Calculated properties

When Be on B's site next to C on N's site in BN (space group F-43m) (in its lowest form at each charge) is calculated with r2SCAN (remark: not checked against measurements), the relaxation volume ΔV_rel of the 0 charge state is 4.9 Å³, the biaxial strain coefficient of the formation energy, (001) plane, tensile strain positive, charge state q = 0 is -188 meV/%, the strain sensitivity of the defect formation energy under [110] uniaxial tensile stress, signed minimum over orientations (q = 0) is -125 meV/% and the strain derivative of the defect formation energy for uniaxial stress along [110] (tensile strain positive), charge state 0, maximum over defect orientations is -64 meV/%.

We ran HSEsol on substitutional Zn on the Al site in rhombohedral perovskite AlLaO3 (in its lowest form at each charge) (remark: rough, as the host's stress is far from linear; not checked against measurements) and found that its relaxation volume in charge state +1 with the Fermi level at the valence band maximum is 6.8 Å³ and its Ω_rel for q = +1 with E_F at the conduction-band minimum is 5.0 Å³.

When Se on P's site next to a vacancy of P in zinc-blende GaP (space group F-43m) (in the lowest form on its migration path) is calculated with PBEsol (remark: a rival form or path lies close; not checked against measurements), the relaxation volume in charge state -2 with the Fermi level at the valence band maximum is -7.5 Å³ and the Ω_rel for q = -2 with E_F at the conduction-band minimum is -0.7 Å³.

We ran DD-r2SCAN on substitutional Pt on the Ga site in CuAu-type As2GaIn (an ordered alloy, in its lowest form at each charge) (remark: not checked against measurements) and found that its relaxation volume in charge state -1 with the Fermi level at the valence band maximum is -2.9 Å³, its Ω_rel for q = -1 with E_F at the conduction-band minimum is -18.8 Å³, its rate of change of the formation energy with equibiaxial tensile strain in (001), charge -1, Fermi level at the top of the valence band is -87 meV/% and its strain derivative of the defect formation energy, dE_f/dε, for uniaxial tensile stress along [100] (tetragonal cell axes), q = -1, E_F at the VBM is -43 meV/%.

When interstitial Cl (Cl_{i}) diffusion in rhodium silicide RhSi (space group No. 62) (at rest Cl takes a site of Si and pushes that atom out, at the highest saddle for diffusion along [010], Cl next to 3 Si and 2 Rh, host Si displaced off the lattice sites) is calculated with r2SCAN (remark: rough, from a coarse k-mesh), the relaxation volume is 22.9 Å³.

When the Mg–W complex (Mg_{Hf}–W_{Hf}) in hafnium zirconium oxide HfZrO4 (space group No. 7) (an ordered alloy, in its lowest form at each charge) is calculated with DD-r2SCAN (remark: not checked against measurements), the relaxation volume ΔV_rel of the 0 charge state is -3.6 Å³, the biaxial strain coefficient of the formation energy, (001) plane, tensile strain positive, charge state q = 0 is 69 meV/% and the strain derivative of the defect formation energy under uniaxial tension along [100], charge state 0 is 7 meV/%.

We ran HSE06 on the Al–F complex (Al_{Y}–F_{O}) in bixbyite O3Y2 (in its lowest form at each charge) (remark: not checked against measurements) and found that its relaxation volume in charge state +1 with the Fermi level at the valence band maximum is -12.7 Å³, its Ω_rel for q = +1 with E_F at the conduction-band minimum is -8.1 Å³, its (dE_f/dε_∥)_min over orientations, (001) biaxial strain, tension positive, q = +1, E_F = E_VBM is 101 meV/%, its maximum dE_f/dε over defect orientations for biaxial tensile strain in the (001) plane, q = +1, E_F at the VBM is 131 meV/%, its minimum ∂E_form/∂ε over orientations, uniaxial tension along [110] with lateral relaxation, charge state +1, Fermi level at E_v is 20 meV/% and its maximum strain derivative of the defect formation energy over orientations, uniaxial tension along [110], charge state +1, Fermi level at the VBM is 61 meV/%.

When Ge on B's site next to a vacancy of B in cubic BAs (space group F-43m) (in the lowest form on its migration path) is calculated with PBEsol (remark: not checked against measurements), the relaxation volume in charge state -2 with the Fermi level at the valence band maximum is 12.0 Å³ and the Ω_rel for q = -2 with E_F at the conduction-band minimum is 14.3 Å³.

When the Bi–Bi complex (Bi_{Ge}–Bi_{Ge}) in Ge-I (in its lowest form at each charge) is calculated with DD-r2SCAN, the relaxation volume ΔV_rel of the 0 charge state is 32.5 Å³, the biaxial strain coefficient of the formation energy, (001) plane, tensile strain positive, charge state q = 0 is -195 meV/%, the strain sensitivity of the defect formation energy under [110] uniaxial tensile stress, signed minimum over orientations (q = 0) is -107 meV/% and the strain derivative of the defect formation energy for uniaxial stress along [110] (tensile strain positive), charge state 0, maximum over defect orientations is -84 meV/%.

When substitutional Rh on the Sn site in rutile O2Sn (space group No. 136) (in its lowest form at each charge) is calculated with HSE06 (remark: not checked against measurements), the relaxation volume in charge state -1 with the Fermi level at the valence band maximum is -2.2 Å³, the Ω_rel for q = -1 with E_F at the conduction-band minimum is -11.0 Å³, the rate of change of the formation energy with equibiaxial tensile strain in (001), charge -1, Fermi level at the top of the valence band is 33 meV/% and the slope of defect formation energy vs. tensile strain, uniaxial stress along [100], charge -1, Fermi level at the valence band edge is 7 meV/%.

We ran PBEsol on the Al interstitial in bixbyite O3Sc2 (in the lowest form on its migration path) (remark: a rival form or path lies close; not checked against measurements) and found that its relaxation volume in charge state +3 with the Fermi level at the valence band maximum is 16.0 Å³ and its Ω_rel for q = +3 with E_F at the conduction-band minimum is 18.9 Å³.

We ran r2SCAN on the Pd interstitial in sinoite (N2OSi2) (in the lowest form on its migration path) (remark: a rival form or path lies close; not checked against measurements) and found that its relaxation volume in charge state +1 with the Fermi level at the valence band maximum is 0.7 Å³ and its Ω_rel for q = +1 with E_F at the conduction-band minimum is 11.4 Å³.